Al3 Ir5 (Cmmm) by vdW-DF-cx -> average DOS within approximately ±0.2 eV of the Fermi level 0.766 states/eV per atom
Al5 As2 N3 (R3m), at the lattice parameters of Ga5N3As2 by r²SCAN -> average DOS within approximately ±0.2 eV of the Fermi level 0.087 states/eV per atom
La2PtZnN (P4/mmm) by r²SCAN -> average DOS within approximately ±0.2 eV of the Fermi level 0.471 states/eV per atom
Al2 In3 P2 Sb3 (R3m), at the lattice parameters of Ga3Al2P2Sb3 by PBEsol -> average DOS within approximately ±0.2 eV of the Fermi level 0.118 states/eV per atom
SnPtS2Se2 (P-3m1), +2% biaxial strain in the (0001) plane by vdW-DF-cx -> average DOS within approximately ±0.2 eV of the Fermi level 0.123 states/eV per atom
In1 Ni2 Pd1 Sb1 (P3m1), under 2.5 GPa pressure by AM05 -> average DOS within approximately ±0.2 eV of the Fermi level 0.517 states/eV per atom
Co1 Fe2 Ni3 (P2/m), at the lattice parameters of Fe2CoPt3 by LDA -> average DOS within approximately ±0.2 eV of the Fermi level 1.035 states/eV per atom, DOS spin polarization near EF -65.33 %, largest atomic spin magnetic moment 2.866 μB
Hf2 Sb3 Sn1 (P-4m2), +2.25% (100) biaxial strain by PBEsol -> average DOS within approximately ±0.2 eV of the Fermi level 0.362 states/eV per atom, energy difference ΔE with respect to the unstrained lattice 11.88 meV per atom, average in-plane normal stress (+ tensile, − compressive) 3.478 GPa
Al1 Ga2 Ni2 (P-3m1), +1% (0001) biaxial strain, out-of-plane dimension fixed by PBEsol -> average DOS within approximately ±0.2 eV of the Fermi level 0.275 states/eV per atom, energy difference ΔE with respect to the unstrained lattice 2.824 meV per atom, average in-plane normal stress (+ tensile, − compressive) 3.230 GPa
Cu2 Ge2 La1 (I4/mmm) by r²SCAN -> average DOS within approximately ±0.2 eV of the Fermi level 0.278 states/eV per atom
Al1 Nb1 Pt1 Ru1 (I-4m2) by r²SCAN -> average DOS within approximately ±0.2 eV of the Fermi level 0.288 states/eV per atom, mean Fermi speed 3.479 10⁵ m/s
Co1 Si1 Ti1 (P-62m) by rSCAN -> average DOS within approximately ±0.2 eV of the Fermi level 0.659 states/eV per atom
Ag2 Ti1 (P6/mmm) by LDA -> average DOS within approximately ±0.2 eV of the Fermi level 0.790 states/eV per atom, mean Fermi speed 4.002 10⁵ m/s
SrZrCu2Zn2 (P-3m1), on the lattice of SrZrPt2Zn2 by PBEsol -> average DOS within approximately ±0.2 eV of the Fermi level 0.673 states/eV per atom, direction-averaged Drude plasma frequency 4.137 eV, intraband plasma energy for polarisation parallel to the basal plane 4.896 eV, bulk resistivity × MFP, directional mean 14.16 10⁻¹⁶ Ω m², resistivity–mean free path product in the basal plane 10.40 10⁻¹⁶ Ω m²
In2 Pt3 Sr1 (P6/mmm) by r²SCAN -> average DOS within approximately ±0.2 eV of the Fermi level 0.267 states/eV per atom
Au2 Ga1 Mg1 Zn1 (P3m1) by HSE06 -> average DOS within approximately ±0.2 eV of the Fermi level 0.199 states/eV per atom
CrB-type nickel monoboride, under +4.5% shear between [100] and [010] by MVS -> average DOS within approximately ±0.2 eV of the Fermi level 0.285 states/eV per atom, mean Fermi speed 4.635 10⁵ m/s
Cu1 Pd2 Y3 (P4/mmm) by r²SCAN -> average DOS within approximately ±0.2 eV of the Fermi level 0.569 states/eV per atom, direction-averaged Drude plasma frequency 4.905 eV, intraband plasma energy for polarisation parallel to the basal plane 5.268 eV, c-axis Drude plasma frequency 4.085 eV, bulk resistivity × MFP, directional mean 12.30 10⁻¹⁶ Ω m², resistivity–mean free path product in the basal plane 10.75 10⁻¹⁶ Ω m²
In2 Te1 (R-3m) by SCAN+rVV10 -> average DOS within approximately ±0.2 eV of the Fermi level 0.324 states/eV per atom
H-phase Ti2AlN, -1% (0001) biaxial strain by r²SCAN -> average DOS within approximately ±0.2 eV of the Fermi level 0.448 states/eV per atom, energy difference ΔE with respect to the unstrained lattice 3.009 meV per atom, average in-plane normal stress (+ tensile, − compressive) -3.723 GPa
Pd2 Pt1 Ti1 (P4/mmm), at the lattice parameters of HfPtPd2 by WC (remark: doubtful: the average over energy may be far from the value at the Fermi level itself, and can even change the other way) -> average DOS within approximately ±0.2 eV of the Fermi level 0.516 states/eV per atom, mean Fermi speed 2.076 10⁵ m/s
Ag1 Au5 Zn2 (I4/mmm) by HISS -> average DOS within approximately ±0.2 eV of the Fermi level 0.251 states/eV per atom
Ba1 Ga2 Pd2 Sn4 Sr1 (Amm2) by rVV10 -> average DOS within approximately ±0.2 eV of the Fermi level 0.371 states/eV per atom
C1 In1 Sc1 (R-3m), at the lattice parameters of ScInO by PBEsol -> average DOS within approximately ±0.2 eV of the Fermi level 0.469 states/eV per atom, direction-averaged Drude plasma frequency 4.773 eV, intraband plasma energy for polarisation parallel to the basal plane 5.217 eV, c-axis Drude plasma frequency 3.730 eV, bulk resistivity × MFP, directional mean 13.23 10⁻¹⁶ Ω m², resistivity–mean free path product in the basal plane 11.22 10⁻¹⁶ Ω m²
niobium monosulfide (NbS) (P-6m2) by PBEsol -> average DOS within approximately ±0.2 eV of the Fermi level 0.603 states/eV per atom, mean Fermi speed 5.788 10⁵ m/s, direction-averaged Drude plasma frequency 6.254 eV, intraband plasma energy for polarisation parallel to the basal plane 5.630 eV, c-axis Drude plasma frequency 7.345 eV, bulk resistivity × MFP, directional mean 7.899 10⁻¹⁶ Ω m²
Au1 La1 Si1 (Pmma) by PBEsol -> average DOS within approximately ±0.2 eV of the Fermi level 0.622 states/eV per atom, polycrystalline shear modulus in the Voigt-Reuss-Hill approximation 29.61 GPa, aggregate Young's modulus Y (VRH) 80.05 GPa, direction-averaged Drude plasma frequency 4.035 eV, bulk resistivity × MFP, directional mean 15.28 10⁻¹⁶ Ω m², Poisson's ratio (Hill) 0.352
La1 Sr1 (P-6m2) by r²SCAN -> average DOS within approximately ±0.2 eV of the Fermi level 1.679 states/eV per atom, mean Fermi speed 2.314 10⁵ m/s, direction-averaged Drude plasma frequency 2.496 eV, intraband plasma energy for polarisation parallel to the basal plane 2.097 eV, c-axis Drude plasma frequency 3.147 eV, bulk resistivity × MFP, directional mean 20.18 10⁻¹⁶ Ω m²
Mo3 W2 (R-3m) by MS1 -> average DOS within approximately ±0.2 eV of the Fermi level 0.498 states/eV per atom
B2 La1 O1 Rh2 (I4/mmm), under +4.5% shear between [110] and [001] by r²SCAN -> average DOS within approximately ±0.2 eV of the Fermi level 0.334 states/eV per atom, energy difference ΔE with respect to the unstrained lattice 7.393 meV per atom, stress in shear 4.137 GPa
Ga1 Zn1 (R-3m) by PBEsol+SOC -> average DOS within approximately ±0.2 eV of the Fermi level 0.273 states/eV per atom, mean Fermi speed 14.91 10⁵ m/s
Cr1 Mo2 Ta3 (P4/mmm), at the lattice parameters of Ta3WMo2 by MS-B86bl -> average DOS within approximately ±0.2 eV of the Fermi level 0.854 states/eV per atom
beryllium (Be) (P63/mmc), under +3.6% shear between [0001] and [11-20] by MN12-SX -> average DOS within approximately ±0.2 eV of the Fermi level 0.055 states/eV per atom